| Compound | Theory | Work of separation W_sep [J/m2] | Smallest cross-interface atomic separation [Å] | Interface dipole [eV] |
|---|---|---|---|---|
| rhombohedral ZnPtF₆(011̄2)/rhombohedral InGaZnO₄(112̄0) junction | r2SCAN+rVV10 | 0.55 | 1.90 | 1.36 |